- a-InZnO (In:Zn = 1:1), O atom (bonded to 1 In and 2 Zn; to 1 In and 3 Zn without the defect; 2.86 Å from the defect) at interstitial H (charge -1; as a hydroxyl; nearest metals In at 2.6 Å, In at 2.6 Å, Zn at 2.7 Å, In at 2.7 Å and Zn at 2.7 Å): HSE06 on r2SCAN geometries (remark: such values missed their lab check; a learned potential made the glass; the structure isn't a minimum in HSE06; it may ionize in a larger cell; metals trap two of the electrons, and in HSE06 such forms are almost never as stable as charge +1; includes a lasting rearrangement of the glass) ¹⁷O QCC (C_Q) 3.83 MHz
- α-cristobalite SiO2(101) at a single-silanol coverage of 4.9 groups/nm², etch step (*CH2)SiF2(CH3) + HF(g) → *CH3 + SiF3(CH3)(g) (HF breaking the last Si-C back bond), 1.63 nm² surface cell: r2SCAN+rVV10 (remark: not checked against measurements) energy of adsorption before reaction (negative = favourable) -0.63 eV, E(separated products) − E(separated reactants) -1.19 eV, E(adsorbed products) − E(separated reactants) -1.55 eV, energy required to desorb the volatile reaction product 0.37 eV
- isolated neutral V–Sb atom pair, lowest-energy spin-unrestricted solution found: scalar-relativistic CCSD(T) (remark: unlike r2SCAN's) net number of unpaired electrons at 1.4 Å 2
- a-HfO2 slab with 6.7 surface OH per nm², reaction [C2H3O2]* + Hf(OtBu)4 → OtBu* + [C2H3O2]Hf(OtBu)3* (Hf(OtBu)4 = tetrakis(tert-butoxo)hafnium) at a full inhibitor layer of acetic acid (bound by AcOH + OH* → C2H3O2* + H2O; 6.7 per nm²), in-plane cell area 1.19 nm², pressure of the gas 10 Pa: transition-state theory on optB88-vdW//r2SCAN+rVV10 (remark: not checked against measurements; from a constrained structure, not a true saddle; one patch of a glass that a learned potential made; other bonds change too; with estimated vibrations) log10 of the reverse rate constant in s⁻¹ at 250 °C 11.6
- bare NiSi(010), in the setting Pnma, whose b is the shortest axis, surface Si atom (bonded to 4 Ni and Si, and to Cl and Ta of the adsorbate; level with the adsorbate-free surface's top heavy atom) beside intact adsorbed TaCl5, coverage 0.89 per nm²: PBEsol ΔSCF on r2SCAN+rVV10 geometries (remark: its lab check passed, but had no case like this; the thin slab distorts; the surface is metastable, as it has a lower form; at best metastable, as a reacted form is lower) Si 2p3/2 core-level binding energy relative to EF (calibrated against one experimental peak) 100.37 eV, ΔBE(Si 2p3/2) vs. the substrate peak 0.61 eV
- freestanding ZrO2 membrane with (110) faces and 6 cation layers, derived from the tetragonal P42/nmc polymorph, 2 O replaced with 2 NH per face per 26 Å² surface unit cell, indices based on a 3.6 × 3.6 × 5.2 Å unit cell: HSE06 on r2SCAN+rVV10 geometries (remark: not checked against measurements; it may have no barrier to the lower form; sensitive to the arrangement of H; only metastable; the k-mesh can miss a band edge) electron affinity from the bulk CBM, averaged over both surfaces 1.13 eV
- C2H2 on the Si-terminated (110) surface of Mo5Si3: detailed balance with unit sticking on RPBE//rev-vdW-DF2 (remark: the same calculation in rev-vdW-DF2 missed its lab check on binding energies) log10 k_des (s⁻¹) at 200 °C -3.9, log10 k_des (s⁻¹) at 300 °C -0.2, log10 k_des (s⁻¹) at 400 °C 2.3
- the coincidence interface of Mo(110) with Al-terminated α-Al2O3(0001), matched at 11:4 surface cells, rotated by 7.1°, Al2O3 strained by 2.4% and -3.9%: RPBE (remark: the same calculation in r2SCAN missed its lab check; an idealized interface; the partner is strained, as a thick film wouldn't be) W_adh 0.99 J m-2, work of separation with each face keeping its interfacial atoms 1.55 J m-2